Computed values

formula	theory	result
KYS2(10-14)/BaAgP(11-20) interface	r2SCAN+rVV10 with HSE06 band edges	valence band offset E_v(KYS2) − E_v(BaAgP) -2.03 eV; conduction band offset E_c(KYS2) − E_c(BaAgP) 0.483 eV
Fm-3m SnF3(100) on I4/mmm BaO2(001)	r2SCAN+rVV10 with HSE06 band edges	valence band offset E_v(SnF3) − E_v(BaO2) -2.01 eV; conduction band offset E_c(SnF3) − E_c(BaO2) -1.89 eV